Computed values

r2SCAN+SOC run on Sr4Ir2Cd3In in Cm, monoclinic (remark: doubtful: it includes the strain energy of another functional's geometry) finished: energy of formation = -0.34 eV/atom